AuCuSi (No. 216) | r²SCAN+D3(BJ) | density of states within about 0.2 eV of the Fermi level 0.343 states/eV per atom | mean Fermi velocity 11.70 10⁵ m/s
Pt3Sb (No. 194) | r²SCAN+D3(BJ)+SOC | density of states within about 0.2 eV of the Fermi level 0.537 states/eV per atom
MnP-type tungsten phosphide (No. 62) | r2SCAN meta-GGA | density of states within about 0.2 eV of the Fermi level 0.366 states/eV per atom
CuGaIrMg (No. 216) | r2SCAN meta-GGA | density of states within about 0.2 eV of the Fermi level 0.353 states/eV per atom | mean Fermi velocity 8.282 10⁵ m/s
YNi2Zn (P63/mmc) | WC | density of states within about 0.2 eV of the Fermi level 0.556 states/eV per atom
Ru3CuAl4 (Pmmm) | OFR2 | density of states within about 0.2 eV of the Fermi level 0.248 states/eV per atom
CuSn4 (No. 68), -2% uniaxial strain parallel to [010] | HISS | density of states within about 0.2 eV of the Fermi level 0.373 states/eV per atom | uniaxial stress, positive in tension -1.533 GPa
α-O4Sr2V (No. 139), (100) plane strained biaxially by +2.4% | DFT (PBEsol) | density of states within about 0.2 eV of the Fermi level 0.326 states/eV per atom | spin polarisation near the Fermi level 83.12 % | largest spin moment on one atom 0.633 μB | energy relative to the unstrained cell 12.66 meV/atom | mean in-plane stress, positive in tension 6.283 GPa
MgPd2Sn (No. 225) | r2SCAN meta-GGA | density of states within about 0.2 eV of the Fermi level 0.332 states/eV per atom | mean Fermi velocity 10.32 10⁵ m/s
Fe4W (No. 139) | r²SCAN+SOC | density of states within about 0.2 eV of the Fermi level 0.636 states/eV per atom | largest spin moment on one atom 2.725 μB | largest orbital moment on one atom, in size 0.066 μB
Al4As3InN2 (No. 160) | TASK | density of states within about 0.2 eV of the Fermi level 0.059 states/eV per atom
NiPdV4 (No. 65), (001) plane strained biaxially by +3% | WC | density of states within about 0.2 eV of the Fermi level 1.131 states/eV per atom